Computed values

ordered Ga₀.₃₇₅Al₀.₆₂₅P₀.₁₂₅As₀.₈₇₅ (space group Pm, No. 6), Cd-for-Al substitution (site 2 of 5), 20% Cd-doped
functional: MVS
calculated maximum gap around the Fermi energy: 2.030 eV
calculated electronic gap between occupied and empty levels: 0.000 eV

Fe₇Si (space group I4/mmm, No. 139)
functional: GGA-PBEsol
mean density of states in a window of roughly ±0.2 eV centred on EF: 0.932 states/eV per atom
spin polarization ratio near the Fermi energy: 25.83 %
Voigt–Reuss–Hill shear modulus: 106.3 GPa
E_Hill: 273.4 GPa
elastic modulus C11: 381.3 GPa
elastic modulus C12: 71.52 GPa

Y₃BiMo₄N₁₂ (space group C2, No. 5)
functional: HSE
lowest photon energy hν with α ≥ 10 μm⁻¹: 2.594 eV
optical reflectance for 589 nm light: 27.75 %
589 nm refractive index: 3.227
imaginary part of the refractive index at 589 nm: 0.000
193 nm refractive index: 2.292
imaginary part of the refractive index at 193 nm: 1.729

La₂ScRh₄P₃ (space group P-4m2, No. 115), As-for-P substitution (8-fold site), 1 out of 12
functional: GAM
mean density of states in a window of roughly ±0.4 eV centred on EF: 0.658 states/eV per atom

Ti₄GaSn(11-20) (space group P-6m2, No. 187), t_film = 4.6 Å
functional: r²SCAN
work function φ: 4.27 eV

Sc4PtCu2Al (space group R-3m)
functional: HSEsol
mean density of states in a window of roughly ±0.4 eV centred on EF: 0.503 states/eV per atom

HfNi2Si2 (space group I4/mmm)
functional: BLYP
mean density of states in a window of roughly ±0.4 eV centred on EF: 0.558 states/eV per atom

MgCu₅(10-10) (space group R32, No. 155), t_film = 6.5 Å
functional: MACE-MPA-0 (machine-learned potential)
surface formation energy: 1.25 J/m2